DFT results

[DFT-PBE] Ca6Mn2Sn7 in C2/m: net magnetic moment μ = 0.51 μB per atom
[HSEsol] CoCl2 (cobalt chloride), 2D sheet, uniaxial strain ε_yy = +1%, y in-plane and ⊥ shortest lattice vector: net magnetic moment μ = 1.00 μB per atom
[DFT-PBEsol] spinel LiV2O4: net magnetic moment μ = 0.38 μB per atom
[DFT-PBEsol] BaNi2P2O8 in R-3, +1.5% biaxial strain in the (10-10) plane: net magnetic moment μ = 0.00 μB per atom